Simulation summary

According to rev-vdW-DF2//r²SCAN+rVV10, a neutral S atom on As's site in clean (001) surface of GaAs in the c(4×4)β structure (1.28 nm² cell) (remark: r2SCAN+rVV10 missed its lab check; may include the trapping of the dopant's carrier) has a 8th-to-top-layer segregation energy (negative if favourable) of 0.36 eV, a segregation energy from layer 8 to layer 4, negative if favorable of -0.51 eV and a segregation energy from layer 8 to layer 6, negative if favorable of -0.10 eV.